First-principles data

Within DFT (PBE), monoclinic Ir₂LiNaO₄ [P2/m, No. 10] is found to have a mean Ir-site bond distance (CN = 6) of 2.101 Å. Within DFT (PBEsol), monoclinic NbIr₂VO₈ [Pm, No. 6] is found to have a mean Ir-site bond distance (CN = 6) of 1.985 Å. Within DFT (PBEsol), IrSTe [Cm] is found to have a mean Ir-site bond distance (CN = 6) of 2.509 Å. Within DFT (PBE), monoclinic IrPdSi₂ [P2₁/m, No. 11] is found to have a mean Ir-site bond distance (CN = 6) of 2.460 Å.